Computed values

Si, (110)-oriented surface, 3.8-Å-thick slab passivated with hydrogen; DFT-HSE06; electron affinity 2.7 eV
Bi<sub>2</sub>Se<sub>2</sub>Te, freestanding sheet; rSCAN; electron affinity 4.9 eV
HfSSe, freestanding sheet; DFT-PBEsol; electron affinity 5.1 eV
trigonal ordered In<sub>0.5</sub>Ga<sub>0.25</sub>Al<sub>0.25</sub>P (space group P3m1, #156), (11-20)-oriented surface, 8.1 Å thin film; DFT-PBE; electron affinity 3.8 eV
hexagonal InS (space group P-6m2, #187), freestanding sheet, 4-layer stack; PBE+D4; electron affinity 4.8 eV
B2NP (space group R3m), (11-20) surface, 7.2 Å film; rSCAN; electron affinity 4.7 eV
monoclinic ordered Ge<sub>0.4</sub>Si<sub>0.6</sub> (space group C2/m, #12), (001)-oriented surface, 10.6-Å-thick slab passivated with hydrogen; DFT-PBEsol; electron affinity 3.7 eV
tetragonal HfO<sub>2</sub> (space group P4<sub>2</sub>/nmc, #137), (101)-oriented surface, 11.7 Å thin film; HSE06@PBE; electron affinity 1.9 eV; vs lab value: HfO2 (phase not stated): electron affinity = 2.5 eV
ε-Bi2O3 (space group Pccn), (001) surface, 5.6 Å film; DFT-PBEsol; electron affinity 5.0 eV
orthorhombic NbO<sub>5</sub>Ta (space group Pmn2<sub>1</sub>, #31), (100)-oriented surface, 3.8 Å thin film; DFT-PBE; electron affinity 3.8 eV
Janus SnSSe (space group P3m1), sheet, 3 layers; HSEsol (remark: doubtful); electron affinity 5.0 eV
monoclinic AlSe (space group C2/m, #12), freestanding sheet, 4-layer stack; DFT-r2SCAN; electron affinity 3.5 eV
In<sub>2</sub>Se<sub>5</sub>, freestanding sheet; DFT-PBEsol; electron affinity 4.2 eV
monoclinic AlGaS<sub>3</sub> (space group C2/m, #12), (001)-oriented surface, 20.3 Å thin film; HSE06@PBE; electron affinity 4.6 eV
monoclinic HgTe<sub>6</sub>Zn<sub>5</sub> (space group Cm, #8), (010)-oriented surface, 6.5 Å thin film; PBEsol+D3; electron affinity 3.6 eV
vacancy-ordered double perovskite Cs<sub>2</sub>I<sub>6</sub>Te, (111)-oriented surface, 20.1 Å thin film; SCAN; electron affinity 4.3 eV